DFT results

Calculations on 5-atom W cluster on CH3-covered Si(111) with full coverage of one CH3 on each top-layer Si atom (lowest heaped or upright form) with r2SCAN+rVV10 yield a closest W···W contact within the cluster of 2.29 Å, a shortest adsorbate–H(surface) distance of 2.12 Å, a Q_Bader of the cluster of 0.18 e, a net Hirshfeld spin moment of the cluster of 1.8 μ_B and a metal–support adhesion energy of the whole cluster, with the free cluster held in its adsorbed shape (positive if bound) of 1.34 eV.
With r2SCAN+rVV10, we obtain for W_6 supported on α-cristobalite SiO2(101) with Si-CH3 groups at a coverage of 4.9 nm⁻² (lowest heaped or upright form) a closest W···W contact within the cluster of 2.40 Å, a shortest adsorbate–H(surface) distance of 2.18 Å, a Q_Bader of the cluster of 0.19 e, a net Hirshfeld spin moment of the cluster of 1.9 μ_B and a metal–support adhesion energy of the whole cluster, with the free cluster held in its adsorbed shape (positive if bound) of 1.80 eV.
With r2SCAN+rVV10, we obtain for a 3-atom tungsten cluster supported on bare β-Si3N4(0001) (lowest flat-lying form) (remark: the surface is metastable, as it has a lower form) a closest W···W contact within the cluster of 2.46 Å, a shortest adsorbate–N(surface) distance of 1.95 Å, a Q_Bader of the cluster of 1.83 e, a net Hirshfeld spin moment of the cluster of 1.6 μ_B and a metal–support adhesion energy of the whole cluster, with the free cluster held in its adsorbed shape (positive if bound) of 13.31 eV.
Calculations on W_3 cluster adsorbed on Ru(0001) (lowest flat-lying form) with r2SCAN+rVV10 yield a closest W···W contact within the cluster of 2.53 Å, a shortest adsorbate–Ru(surface) distance of 2.46 Å, a Q_Bader of the cluster of 1.09 e, a net Hirshfeld spin moment of the cluster of 0.0 μ_B and a metal–support adhesion energy of the whole cluster, with the free cluster held in its adsorbed shape (positive if bound) of 13.80 eV.